First-principles data

Ce₃AlVS₇ [P6₃], at T = 600 K; r²SCAN; median mean free path of heat carriers: 15 nm; median heat-carrier speed: 2.2 km/s; median lifetime of heat-carrying phonons: 5.9 ps
thiospinel CoRh2S4 [Fd-3m], at 600 K; r²SCAN; median mean free path of heat carriers: 72 nm; median heat-carrier speed: 3.1 km/s; median lifetime of heat-carrying phonons: 22 ps
Sm2MoO6 [C2/c], at 600 K; r²SCAN; median mean free path of heat carriers: 10 nm; median heat-carrier speed: 2.6 km/s; median lifetime of heat-carrying phonons: 3.9 ps
Ba₂LaCu₅S₆ [C2/m], at T = 300 K; r²SCAN; median mean free path of heat carriers: 21 nm; median heat-carrier speed: 2.1 km/s; median lifetime of heat-carrying phonons: 9.2 ps
tin selenide [I4/m], at T = 300 K; r²SCAN+rVV10; median mean free path of heat carriers: 17 nm; median heat-carrier speed: 1.7 km/s; median lifetime of heat-carrying phonons: 9.0 ps
antiperovskite Sc₃InN [Pm-3m], at T = 300 K; r²SCAN; median mean free path of heat carriers: 33 nm; median heat-carrier speed: 2.5 km/s; median lifetime of heat-carrying phonons: 14 ps
InAl(BO₃)₂ [R-3], at T = 300 K; r²SCAN; median mean free path of heat carriers: 73 nm; median heat-carrier speed: 4.2 km/s; median lifetime of heat-carrying phonons: 15 ps
Mg₅SeS₄ [I4/mmm], at T = 600 K; r²SCAN; median mean free path of heat carriers: 19 nm; median heat-carrier speed: 3.8 km/s; median lifetime of heat-carrying phonons: 5.7 ps
CsCl-type RhIn [Pm-3m], at T = 300 K; r²SCAN; median mean free path of heat carriers: 10 nm; median heat-carrier speed: 2.0 km/s; median lifetime of heat-carrying phonons: 5.3 ps
La3CuGeS7 [P63], at 300 K; r²SCAN; median mean free path of heat carriers: 55 nm; median heat-carrier speed: 2.4 km/s; median lifetime of heat-carrying phonons: 18 ps
Ba₂AuScO₄ [P4/mmm], at T = 300 K; r²SCAN; median mean free path of heat carriers: 8.0 nm; median heat-carrier speed: 2.6 km/s; median lifetime of heat-carrying phonons: 4.8 ps
AgCuF6 [R-3], at 600 K; r²SCAN; median mean free path of heat carriers: 12 nm; median heat-carrier speed: 3.0 km/s; median lifetime of heat-carrying phonons: 3.9 ps
ZnBeO₂ [I-42d], at T = 600 K; r²SCAN; median mean free path of heat carriers: 51 nm; median heat-carrier speed: 4.0 km/s; median lifetime of heat-carrying phonons: 12 ps
Ag₂MnCr₂S₆ [C2/m], at T = 300 K; r²SCAN; median mean free path of heat carriers: 17 nm; median heat-carrier speed: 2.9 km/s; median lifetime of heat-carrying phonons: 5.8 ps
BaMg₅As₄ [P-3m1], at T = 300 K; r²SCAN; median mean free path of heat carriers: 6.2 nm; median heat-carrier speed: 2.1 km/s; median lifetime of heat-carrying phonons: 3.2 ps
Ba₂CoSi₂O₇ [P-42₁m], at T = 300 K; r²SCAN+U; median mean free path of heat carriers: 55 nm; median heat-carrier speed: 2.5 km/s; median lifetime of heat-carrying phonons: 22 ps
Li₃AuO₃ [P4₂/mnm], at T = 300 K; r²SCAN; median mean free path of heat carriers: 120 nm; median heat-carrier speed: 2.6 km/s; median lifetime of heat-carrying phonons: 39 ps
BaAl₂Sb₂O₇ [R32], at T = 600 K; r²SCAN; median mean free path of heat carriers: 6.7 nm; median heat-carrier speed: 2.1 km/s; median lifetime of heat-carrying phonons: 3.2 ps
lanthanum nickel manganite [P2₁/c], at T = 600 K; r²SCAN+U; median mean free path of heat carriers: 11 nm; median heat-carrier speed: 2.8 km/s; median lifetime of heat-carrying phonons: 3.4 ps
Ba₂ZnAsN [P2₁/m], at T = 600 K; r²SCAN+rVV10; median mean free path of heat carriers: 12 nm; median heat-carrier speed: 2.0 km/s; median lifetime of heat-carrying phonons: 5.9 ps
AuRhSnS3 [Cmcm], at 300 K; r²SCAN; median mean free path of heat carriers: 7.6 nm; median heat-carrier speed: 1.9 km/s; median lifetime of heat-carrying phonons: 4.4 ps
BaZrTeO₆ [P-31c], at T = 300 K; r²SCAN; median mean free path of heat carriers: 18 nm; median heat-carrier speed: 2.4 km/s; median lifetime of heat-carrying phonons: 8.1 ps
SrBiVO₅ [P-1], at T = 600 K; r²SCAN; median mean free path of heat carriers: 9.4 nm; median heat-carrier speed: 2.3 km/s; median lifetime of heat-carrying phonons: 4.1 ps
Y₅Ge₄ [Cmce], at T = 300 K; r²SCAN; median mean free path of heat carriers: 14 nm; median heat-carrier speed: 2.6 km/s; median lifetime of heat-carrying phonons: 6.0 ps